Crystal; System; Method; r_min(Zr–Ru) measured from the solute [Å]; Bader charge of the zirconium solute [e]; Hirshfeld magnetic moment on the Zr solute atom [Bohr magnetons]; Voronoi volume of the Zr solute [Å³]
Zr at the Σ7 (21-30)[0001] symmetric tilt grain boundary in hcp Ru; most stable site, one solute atom per 0.61 nm²; r²SCAN; 2.73; 1.68; 0.00; 17.7